{"formula": "potassium copper mercury bromide (KCuHg₂Br₆)", "sg": "P1", "xc": "r2SCAN+rVV10", "mean atomic volume [Å3/atom]": 31.8}
{"formula": "Li4Ag4Au", "sg": "I4/mmm", "xc": "DFT (r2SCAN)", "free-carrier plasma energy without interband screening [eV]": 5.24, "lowest unscreened intraband plasma energy over electric-field directions [eV]": 5.05, "lowest volume plasmon energy E_p [eV]": 8.02, "negative of the ratio of the real to the imaginary part of the permittivity at 633 nm": 2.9, "solar energy absorption of an opaque layer [%]": 17, "visible light transmittance of a 10 nm film [%]": 47}
{"formula": "La-Ag-Ga compound La₄Ag₃Ga", "sg": "P4/mmm", "xc": "DFT (r2SCAN)", "per-atom electron population of the occupied La(5d) states": 2.2, "centre of gravity of the occupied La 5d states with respect to the Fermi energy [eV]": -1.77, "per-atom electron population of the occupied La(4f) states": 0.1, "centre of gravity of the occupied La 4f states with respect to the Fermi energy [eV]": -1.36, "per-atom electron population of the occupied Ag(4d) states": 9.7, "centre of gravity of the occupied Ag 4d states with respect to the Fermi energy [eV]": -5.05}
{"formula": "Mo-Rh-Pt compound MoRh₅Pt₆", "sg": "Immm", "xc": "DFT (r2SCAN)", "free-carrier plasma energy without interband screening [eV]": 4.53, "lowest unscreened intraband plasma energy over electric-field directions [eV]": 4.22, "negative of the ratio of the real to the imaginary part of the permittivity at 633 nm": 0.77, "solar energy absorption of an opaque layer [%]": 22, "visible light transmittance of a 10 nm film [%]": 11, "energy width ΔE of the hyperbolic window [eV]": 0.00}
{"formula": "strontium nickel palladium germanide (SrNiPdGe₂)", "sg": "I-4m2", "xc": "DFT (r2SCAN)", "energy width ΔE of the hyperbolic window [eV]": 0.00, "interband ε_2 averaged over 800–2500 nm": 18}
{"formula": "TaNbRh2", "sg": "P4/mmm", "xc": "DFT (r2SCAN)", "Ta–Rh nearest-neighbor distance [Å]": 2.77, "Nb–Rh nearest-neighbor distance [Å]": 2.80}
{"formula": "KAu4Sn2", "sg": "I-4c2", "xc": "DFT (r2SCAN)", "real part ε_1 of the complex permittivity for 633 nm light": -2.8, "imaginary part of the dielectric function at 633 nm": 18}
{"formula": "NaPbVF6", "sg": "P-31c", "xc": "r2SCAN+U", "hole effective mass in the ab plane [m0]": 6.6, "hole mass parallel to the c-axis [m0]": 3.8}
{"formula": "strontium gallium nitride (Sr₃Ga₂N₄)", "sg": "C2/c", "xc": "DFT (r2SCAN)", "DOS effective mass m_d* of the conduction band [m0]": 0.25, "conduction band effective density of states N_c at room temperature [per cm³]": 3.2e+18, "ΔE to next CB [eV]": 0.36, "effective hole mass [m0]": 0.95, "density of states effective mass of holes [m0]": 1.4, "effective DOS N_v (T = 300 K) [per cm³]": 4.1e+19}
{"formula": "La-Zn-Al compound La₂Zn₁₂Al₅", "sg": "R-3m", "xc": "DFT (r2SCAN)", "real part ε_1 of the complex permittivity for 633 nm light": -12, "imaginary part of the dielectric function at 633 nm": 40}
{"formula": "cesium strontium calcium fluoride (Cs₃SrCa₂F₉)", "sg": "P-3m1", "xc": "DFT (r2SCAN)", "enthalpy of formation [eV per atom]": -3.72}
{"formula": "Ca-Pd compound Ca₂Pd₃", "sg": "Immm", "xc": "DFT (r2SCAN)", "free-carrier plasma energy without interband screening [eV]": 3.78, "lowest unscreened intraband plasma energy over electric-field directions [eV]": 3.11, "lowest volume plasmon energy E_p [eV]": 8.49, "solar energy absorption of an opaque layer [%]": 47, "visible light transmittance of a 10 nm film [%]": 31, "energy width ΔE of the hyperbolic window [eV]": 0.00}
{"formula": "strontium bismuth platinum oxide (SrBi₂PtO₆)", "sg": "R3", "xc": "DFT (r2SCAN)", "enthalpy of formation [eV per atom]": -1.40}
{"formula": "TlGd(PO₄)₂", "sg": "I-4m2", "xc": "DFT (r2SCAN)", "P–O nearest-neighbor distance [Å]": 1.54, "Gd–O nearest-neighbor distance [Å]": 2.34, "Tl–O nearest-neighbor distance [Å]": 2.35}
{"formula": "RaRu₂Xe₅F₂₂", "sg": "Fmmm", "xc": "DFT (r2SCAN)", "per-atom electron population of the occupied Ru(4d) states": 5.2, "DOS-weighted average of E − E_VBM over occupied Ru 4d states [eV]": -4.21, "per-atom electron population of the occupied Xe(5p) states": 4.6, "DOS-weighted average of E − E_VBM over occupied Xe 5p states [eV]": -2.55, "per-atom electron population of the occupied F(2p) states": 5.5, "DOS-weighted average of E − E_VBM over occupied F 2p states [eV]": -2.86}
{"formula": "Rb2Re3S6", "sg": "C2/c", "xc": "DFT (r2SCAN)", "mean atomic volume [Å3/atom]": 23.0}